DFT results

r²SCAN gives fcc Rh symmetric tilt Σ5 (210)/[001] GB with Cl solute (substitutional at a Rh site 1.1 Å from the GB plane, one solute per 0.81 nm²) (remark: this method missed its lab check) a solute segregation energy, referenced to a substitutional site in bulk Rh (negative values favour segregation) of -1.29 eV.
ωB97M-V/SMD//B3LYP-D4 with 12 explicit outer waters gives [Ti(SO3)(OH)2(H2O)2] dissolved in water (octahedral, singlet, ligand bound by 2 O; ligand, in any protonation state: sulfite) an intrinsic atomic orbital charge summed over the explicit outer waters of 0.19 e.
B2GP-PLYP-D3(BJ)//ωB97X-D3(BJ) predicts that the gas-phase dissociative electron attachment e⁻ + TaO(NH2) → Ta(NH2)⁻ + O (remark: not checked against measurements) has an E_th (thermochemical, 0 K) of 8.01 eV.
transition-state theory on rev-vdW-DF2//r2SCAN+rVV10 predicts that tetrakis(dimethylamido)hafnium adsorbed on a full inhibitor layer of trimethoxy(propyl)silane (bound by Si(nPr)(OMe)3 + H* → SiC5H13O2* + CH4O; 2.8 per nm²) on a-SiO2 (4.1 OH/nm²) (1.45 nm² surface unit cell) (remark: not checked against measurements; one patch of a glass that a learned potential made; the slab has a lower form; with estimated vibrations) has a log10(k_des/s⁻¹) for molecular desorption at 150 °C of 12.9.
r2SCAN+rVV10 on rev-vdW-DF2 geometries gives an ordered monolayer of the phosphonic acid C11H25O3P (R-PO(OH)2 → RPO3H* + H*, R = undecyl, H* on a surface anion) on (001) face of bare monoclinic HfO2 (molecular coverage 2.53 nm⁻², 2 per periodic cell) (remark: not checked against measurements; protons moved, so the layer isn't quite the equation's product; includes a rearrangement of the surface) a reaction energy per molecule relative to the uncoated surface and gas-phase molecules (negative = favorable) of -5.06 eV.
harmonic transition-state theory on r2SCAN+rVV10//rev-vdW-DF2 gives the reaction CHCHCCHCH* → CHCHC* + C2H2* on Ni-terminated δ-Ni2Si(100) (axes b < a < c) (remark: the same calculation in rev-vdW-DF2 missed its lab check on barriers) a log10 k_fwd (s⁻¹) at 200 °C of -0.7, a log10 k_fwd (s⁻¹) at 300 °C of 1.7, a log10 k_fwd (s⁻¹) at 400 °C of 3.4 and a log10 of the reverse rate constant in s⁻¹ at 300 °C, per site at unit coverages of 4.2.
HSEsol gives substitutional Zn on the Ga site (ZnGa) in beta-Ga2O3 (ground-state structure at each charge state q) (remark: not checked against measurements) a lowest principal value of the elastic dipole tensor for q = -1, E_F = E_VBM (positive = expansive) of 4.1 eV, an intermediate principal value of the force dipole tensor (elastic dipole, positive for dilation of the crystal) in the -1 charge state, E_F at the valence band top of 4.3 eV and a highest elastic dipole principal value for the defect with charge -1, Fermi level at the top of the valence band (expansion positive) of 5.1 eV.
scalar-relativistic MP2 predicts that the P–Hf pair (neutral atoms, isolated) (lowest-energy state found, with respect to the isolated atoms) (remark: not checked against measurements) has a V(r = 0.45 Å) of 2112.1 eV, a V(r = 0.5 Å) of 1520.9 eV, a V(r = 0.6 Å) of 826.3 eV, a V(r = 0.7 Å) of 485.1 eV and a V(r = 0.8 Å) of 300.8 eV.
ωB97X-D3(BJ) gives gaseous ZrClBr⁻ (doublet, anion of: bromochlorozirconium) (remark: a ground state's spin is unsure) an internuclear separation R(Zr–Cl) of 2.411 Å, an internuclear separation R(Zr–Br) of 2.564 Å and a θ_Br-Zr-Cl of 180 deg.
transition-state theory on rev-vdW-DF2//r2SCAN+rVV10 predicts that the reaction Mo(PhEt)2 → Mo(PhEt)* + PhEt* (Mo(PhEt)2 = bis(ethylbenzene)molybdenum) at a full inhibitor layer of aniline (bound by aniline → C6H6N* + ½ H2; 4.5 per nm²), less one molecule per cell, on clean TiN(100) (10 Pa gas pressure, 1.78 nm² cell) (remark: not checked against measurements; a structure isn't fully relaxed; from a constrained structure, not a true saddle; the final products' energy is unknown; with estimated vibrations) has a log10 of the net rate per site in s⁻¹ at 150 °C, ignoring competing reactions of -56.7, a log10 of the net rate per site in s⁻¹ at 250 °C, ignoring competing reactions of -46.2 and a log10 of the net rate per site in s⁻¹ at 350 °C, ignoring competing reactions of -39.1.
PBEsol ΔSCF on r2SCAN+rVV10 geometries gives a C atom (bonded to 3 H and C) of intact adsorbed EtSH on p(2×2) asymmetric-dimer reconstruction of clean Si(100) (areal coverage of 0.85 per square nanometer) (remark: its lab check passed, but had no case like this; at best metastable, as a reacted form is lower) a C 1s core-level binding energy (CLBE, from the surface's pre-adsorption vacuum level, aligned to one measured peak) of 290.41 eV.
PBEsol gives B-doped wurtzite GaN with B on 4.17% of cation sites ((0001) layer biaxially strained by +3%, one Ga46B2N48 quasirandom cell, no configurational averaging) (remark: the same calculation in r2SCAN+rVV10 missed its lab check) a high-frequency dielectric constant perpendicular to the c axis of 6.17 and a high-frequency dielectric constant parallel to the c axis of 6.12.